First-principles data

Formula; Symmetry; Method; Result
AsKNi; P6_3/mmc; r2SCAN+rVV10; formation energy -0.27 eV/atom
Cu2LiSe4Ta; P-42m; r2SCAN meta-GGA; net magnetic moment 0.00 μB/atom